1. Ag1 Ba1 Mg1 Pd1 (R3m, No. 160): r²SCAN worst-axis ρ0λ 31.6 ×10⁻¹⁶ Ω m²
2. Al1 In3 Y4 (P4/mmm, No. 123): r²SCAN worst-axis ρ0λ 38.6 ×10⁻¹⁶ Ω m²